r2SCAN+D3(BJ) predicts that NbN2F4 [P-1] (remark: without LO-TO splitting) has a highest Γ-point phonon frequency of 2418 cm^-1. Stillinger-Weber (force field) predicts that Hg₃STe₂ [Cmc2₁] has a volume of 30.5 Å^3/atom.